DFT results

Within r²SCAN, N on O's site next to a vacancy of O in cubic Y2O3 (space group Ia-3) (charge +1, C1 symmetry, atom: the defect's N, with 4 Y as neighbours) is found to have a largest eigenvalue of the on-site force-constant matrix (all other atoms held fixed) of 19.8 eV/Å², an on-site IFC (intermediate axis, other atoms fixed) of 10.5 eV/Å² and a self-force constant along the softest principal axis with the rest of the lattice frozen of 5.06 eV/Å².